Calculated properties

Ta3NbN4O4 (P1)
functional: AM05
remark: doubtful: it includes the strain energy of another functional's geometry
alloy formation enthalpy from the P21/c parent compounds TaNO and NbNO: -0.205 meV atom⁻¹